DFT results

crystal	system	theory	remark	O 1s binding energy shift in the initial-state approximation, relative to the O mean in the pristine film [eV]	initial-state O 1s core-level binding energy shift relative to the same atom in the defect-free structure [eV]
low-density a-InGaZnO4 model with ρ = 5.24 g·cm⁻³	O atom (bonded to 2 Ga and 1 Zn; 3.38 Å from the defect) at interstitial H (charge -1; as H on metal; nearest metals In at 1.9 Å, In at 2.1 Å, Ga at 3.1 Å, Ga at 3.1 Å and Zn at 3.4 Å)	r²SCAN	not checked against measurements; a learned potential made the glass; usually not the lowest form at this charge; without the cell's charged background, about 0.2 eV higher per unit of positive charge; with the core hole its sign may differ	0.43	0.10